Calculated properties

When Y4SeS2(10-11) surface in R-3m (16.6 Å thick) is calculated with BEEF-vdW, the mean density of states in a window of roughly ±0.2 eV centred on E_F is 0.651 states/eV per atom.
When SrAg2GaS4 in I-42m is calculated with HSE06, the mean density of states in a window of roughly ±0.2 eV centred on E_F is 0.313 states/eV per atom.
When Sr5AgZn4(101) surface in P4/mmm (14.9 Å thick) is calculated with optPBE-vdW, the mean density of states in a window of roughly ±0.2 eV centred on E_F is 0.741 states/eV per atom.
When FeCoNi3(100) surface in I4mm (4.9 Å thick) is calculated with HSE06 (remark: doubtful: the cells may be in different spin or electronic states, so their differences needn't come from the stated change), the mean density of states in a window of roughly ±0.2 eV centred on E_F is 0.279 states/eV per atom and the spin polarization near the Fermi level is -10.64 %.
When Ta2MoCrN4 in P-6m2 is calculated with vdW-DF2, the mean density of states in a window of roughly ±0.2 eV centred on E_F is 0.449 states/eV per atom.
When Ti2Ni2Sn(100) surface in P42/mnm (13.5 Å thick) is calculated with LDA, the mean density of states in a window of roughly ±0.2 eV centred on E_F is 0.739 states/eV per atom.
When CoV(10-10) surface in P63/mmc (4.1 Å thick) is calculated with PBEsol, the mean density of states in a window of roughly ±0.2 eV centred on E_F is 1.597 states/eV per atom, the spin polarization near the Fermi level is 0.90 % and the largest local magnetic moment (spin contribution) is 0.218 Bohr magnetons.
When GeSi3C3Sn in Amm2 is calculated with HISS, the mean density of states in a window of roughly ±0.2 eV centred on E_F is 0.050 states/eV per atom.